| Compound | System | Functional | Substitution energy E_sub [eV] |
|---|---|---|---|
| A15 Nb3Au | Au-site Mo (MoAu), 1 of 8 replaced | hybrid DFT (HSE06) | -0.6 |